Simulation summary

## bcc W(110) / 6 atomic planes of Ta-terminated anti-CdI2-type Ta2N(0001) / bcc W(110) junction, layers bottom-up, 9:8:9 surface cells, max. strain 2.1%, close-packed directions parallel
r2SCAN results
remark: an idealized interface
areal Bader charge density of the bottom W: -2.7 e/nm²
net Bader charge per unit area of the Ta2N: 5.4 e/nm²
net Bader charge per unit area of the upper W: -2.7 e/nm²

## junction with 7 atomic layers of bcc Mo(110) sandwiched between two bcc W(110) electrodes, listed bottom to top, strain ≤ 0.4%, close-packed rows parallel
r2SCAN results
remark: an idealized interface
areal Bader charge density of the bottom W: -0.7 e/nm²
Bader charge transfer per unit area, Mo (positive when the Mo donates electrons): 1.4 e/nm²
net Bader charge per unit area of the upper W: -0.7 e/nm²

## bcc W(110) / L10 TiAl(101) junction, bottom-to-top order, commensurate at 12:6 surface unit cells, ≤2.4% strain, close-packed directions aligned
r2SCAN results
remark: an idealized interface
areal Bader charge density of the bottom W: -7.1 e/nm²
Q_Bader/A of the upper TiAl: 7.1 e/nm²

## bcc W(110) / D023 Al3Zr(114) junction, layers listed bottom to top, 16:2 commensurate supercell, up to 1.6% strain, close-packed directions misaligned by 15° between successive crystals
r2SCAN results
remark: an idealized interface
areal Bader charge density of the bottom W: -7.6 e/nm²
Q_Bader/A of the upper Al3Zr: 7.6 e/nm²